LAK on r2SCAN geometries predicts that 4H-SiC (P63mc) doped with nitrogen to 3.0×10²¹ cm⁻³ (6.25% of the silicon sites) (neutral impurity under periodic boundary conditions, cubic-like (k) site surrounded by 4 C, site-symmetry group m (Cs), cell held at the undoped r2SCAN lattice, without spin-orbit coupling) (remark: not checked against measurements; another form is close in energy, and other methods may prefer it; the valence band edge is ill-defined) has a calculated mean energy of the minority-spin N p level in the gap (above the valence band edge) of 1.89 eV, a calculated bottom of the minority-spin N p level in the gap (above the valence band edge) of 1.40 eV, a calculated top of the minority-spin N p level in the gap (above the valence band edge) of 2.31 eV, a filling of the minority-spin N p level in the gap of 0.0 % and a share on N of the minority-spin N p level in the gap of 40 %.